We ran MACE-MPA-0 (machine-learned potential) on SnHgCu$_{2}$TeSe$_{3}$ (space group Cm) and found that its volume is 27.0 A^3/atom.
We ran PET-OMAD-S (machine-learned potential) on Hf$_{2}$B$_{3}$C (space group Imm2) and found that its volume is 9.4 A^3/atom.
We ran PET-MAD-S 1.6 (machine-learned potential) on WNbC (space group P3m1) and found that its volume is 13.2 A^3/atom.
When ordered ZnS$_{0.6}$Te$_{0.4}$ (space group R3m) is calculated with PET-OMAD-S (machine-learned potential), the compression modulus is 61 GPa.
When AgLaSrSeTe$_{2}$ (space group Cmcm) is calculated with TM, the volume is 29.8 A^3/atom.
We ran PBEsol on Al$_{4}$NbZr (space group F$\bar{4}$3m) and found that its room-temperature resistivity is 21.7 μΩ·cm.
We ran PBEsol on La4Au3Ge (space group Pmm2) and found that its volume is 26.6 A^3/atom.
When InAl3N2As2 (space group Cm) (on the lattice of GaAl3N2As2) is calculated with v2-sregTM, the D(E) averaged from about 0.2 eV below to about 0.2 eV above E$_{F}$ is 0.058 states/eV per atom.